DFT results

Compound	Symmetry	System	Method	Remark	Result
Ni5Si	Pmmn	spins alternating (100) planes	MS-PBEl	-	electronic DOS in a window of about ±0.4 eV centered on the Fermi energy 1.103 states/eV per atom; largest atomic spin magnetic moment 0.125 Bohr magnetons
Zr4NiGa	P4/mcc	-	DFT-PBEsol	-	electronic DOS in a window of about ±0.4 eV centered on the Fermi energy 1.230 states/eV per atom
La4SbS7	P-4m2	-	r2SCAN+SOC	-	electronic DOS in a window of about ±0.4 eV centered on the Fermi energy 0.202 states/eV per atom
Hg3SnPb2As3Sb3	Cm	-	optB88-vdW	-	electronic DOS in a window of about ±0.4 eV centered on the Fermi energy 0.177 states/eV per atom
VPt3Se6Te2	P3m1	-	rev-vdW-DF2	-	electronic DOS in a window of about ±0.4 eV centered on the Fermi energy 0.477 states/eV per atom; spin polarisation in the vicinity of the Fermi level 45.55 %; largest atomic spin magnetic moment 1.675 Bohr magnetons
CsErCdTe3	Cmcm	+1.5% uniaxial strain along [001]	BEEF-vdW	-	electronic DOS in a window of about ±0.4 eV centered on the Fermi energy 0.805 states/eV per atom; spin polarisation in the vicinity of the Fermi level -72.81 %; largest atomic spin magnetic moment 2.555 Bohr magnetons
VSn2PtSe8	P3m1	-	DFT (LDA)	-	electronic DOS in a window of about ±0.4 eV centered on the Fermi energy 0.389 states/eV per atom; spin polarisation in the vicinity of the Fermi level 55.17 %; largest atomic spin magnetic moment 1.414 Bohr magnetons
WCo2Pt	I-4m2	spins alternating (100) planes	DFT-PBEsol	-	electronic DOS in a window of about ±0.4 eV centered on the Fermi energy 1.231 states/eV per atom; ΔE vs. the FM-initialized calculation 24.72 meV per Co atom
HfNbCS	P-6m2	-	DFT-r2SCAN	-	electronic DOS in a window of about ±0.4 eV centered on the Fermi energy 0.323 states/eV per atom
HfWO4	I41md	on the lattice of IrWO4	mBEEF	-	electronic DOS in a window of about ±0.4 eV centered on the Fermi energy 0.345 states/eV per atom
Ta5Ni	P63/mmc	-	BLYP	-	electronic DOS in a window of about ±0.4 eV centered on the Fermi energy 0.937 states/eV per atom
RhIn3	P4_2/mnm	-	MS-B86bl	-	electronic DOS in a window of about ±0.4 eV centered on the Fermi energy 0.311 states/eV per atom
La3Co7Pd2	R-3m	on the lattice of La3Ir7Pd2	DFT-HSE06	doubtful: the cell isn't fully relaxed	electronic DOS in a window of about ±0.4 eV centered on the Fermi energy 0.480 states/eV per atom; spin polarisation in the vicinity of the Fermi level -18.77 %; largest atomic spin magnetic moment 2.089 Bohr magnetons
Sn2PTeSe3	C2	-	vdW-DF-C09	-	electronic DOS in a window of about ±0.4 eV centered on the Fermi energy 0.358 states/eV per atom
ordered IrNiCuAl0.5Ga2.5	I4mm	-	DFT-PBEsol	-	electronic DOS in a window of about ±0.4 eV centered on the Fermi energy 0.316 states/eV per atom
FePtPd14	Amm2	-	DFT-r2SCAN	-	electronic DOS in a window of about ±0.4 eV centered on the Fermi energy 1.173 states/eV per atom; spin polarisation in the vicinity of the Fermi level -37.40 %; largest atomic spin magnetic moment 3.622 Bohr magnetons
Ag2As2SeS	Pc	-	rev-vdW-DF2	-	electronic DOS in a window of about ±0.4 eV centered on the Fermi energy 0.440 states/eV per atom
Sr2NiO3F	P4/nmm	-	DFT-HSE06	-	electronic DOS in a window of about ±0.4 eV centered on the Fermi energy 0.137 states/eV per atom; spin polarisation in the vicinity of the Fermi level 43.07 %; largest atomic spin magnetic moment 0.887 Bohr magnetons
InC4Se2F2	P-1	-	r2SCAN+rVV10	-	electronic DOS in a window of about ±0.4 eV centered on the Fermi energy 0.084 states/eV per atom
copper thiogallate	F-43m	-	BEEF-vdW	-	electronic DOS in a window of about ±0.4 eV centered on the Fermi energy 0.253 states/eV per atom
CoPdZrSi2	F222	-	DFT-HSE06	-	electronic DOS in a window of about ±0.4 eV centered on the Fermi energy 0.390 states/eV per atom
CoNi3Ge2	P3m1	on the lattice of PtNi3Ge2	DFT-PBEsol	-	electronic DOS in a window of about ±0.4 eV centered on the Fermi energy 0.768 states/eV per atom; spin polarisation in the vicinity of the Fermi level -6.63 %; largest atomic spin magnetic moment 0.285 Bohr magnetons
Ag2ZnAlTe4	Fmm2	-	DFT-r2SCAN	-	electronic DOS in a window of about ±0.4 eV centered on the Fermi energy 0.426 states/eV per atom; ΔE vs. I-4 order -2.154 meV per atom
NbV7B8	C2	+2% biaxial strain in the (001) plane	DFT-PBEsol	-	electronic DOS in a window of about ±0.4 eV centered on the Fermi energy 0.374 states/eV per atom; strain energy per atom 15.78 meV per atom; mean biaxial stress (tension positive) 13.11 GPa